Computed values

Calculations on the aqueous-phase complexation reaction Ti(OH)<sub>4</sub>(H<sub>2</sub>O)<sub>2</sub> + C<sub>2</sub>H<sub>4</sub>O<sub>3</sub> ⇌ Ti(C<sub>2</sub>H<sub>3</sub>O<sub>3</sub>)(OH)<sub>3</sub>(H<sub>2</sub>O) + 2 H<sub>2</sub>O (ligand, in any protonation state: glycolate) with ωB97M-V/SMD//B3LYP-D4 with no outer waters (remark: not checked against measurements, and ωB97M-V/SMD's mean absolute error on binding constants is 8.1 log units) yield a log K<sub>eq</sub> at 25 °C of 7.9 and a ΔG° of reaction at 25 °C of -45.1 kJ/mol.
Calculations on the substitution step from [WO<sub>2</sub>(H<sub>2</sub>PO<sub>4</sub>)(OH)(H<sub>2</sub>O)<sub>2</sub>] + H<sub>3</sub>PO<sub>4</sub> to [WO(H<sub>2</sub>PO<sub>4</sub>)<sub>2</sub>(OH)<sub>2</sub>(H<sub>2</sub>O)] + H<sub>2</sub>O in water (ligand, in any protonation state: phosphate) with LC-ωPBE-D3(BJ)/SMD//B3LYP-D4 with no outer waters (remark: not checked against measurements, and ωB97M-V/SMD's mean absolute error on binding constants is 8.1 log units) yield a log K<sub>eq</sub> at 25 °C of 3.9.